DFT results

With r²SCAN, we obtain for a Zn atom (bonded to 5 O; 2.93 Å from the defect) at interstitial H (charge -1; as H on metal; nearest metals Ga at 1.6 Å, In at 2.9 Å, Zn at 2.9 Å, In at 3.1 Å and Zn at 3.1 Å) in low-density amorphous structure of InGaZnO4 at 4.75 grams per cubic centimetre (remark: not checked against measurements; a learned potential made the glass; the structure isn't a minimum in HSE06; usually not the lowest form at this charge; includes a lasting rearrangement of the glass; without the cell's charged background, about 0.2 eV higher per unit of positive charge; with the core hole its sign may differ) a Zn 1s binding energy shift in the initial-state approximation, relative to the Zn mean in the pristine film of -0.34 eV and an initial-state chemical shift of the Zn 1s XPS binding energy from the same atom's defect-free value of -0.06 eV.